Formula & System & Functional & Remark & Effective electron correlation energy, U_eff, of the defect in charge state +1 [eV] \\
\hline
vacancy on the Si site near the SiO$_2$-on-4H-SiC(1$\bar{1}$00) interface & d = 0.2 Å into 4H-SiC (interface 2), bonds to 3 C + 1 O & HSE06 & one site in one model; the defect moves or rebonds away from this site; this method missed its lab check & 0.65 \\